DFT results

Within DFT-LDA, MgGaSbS (R3m) is found to have a directionally averaged hole effective mass (harmonic mean) of 0.129 m_e.
InCu7O4 (C2/m) was studied in AM05, where its directionally averaged hole effective mass (harmonic mean) equals 1.401 m_e.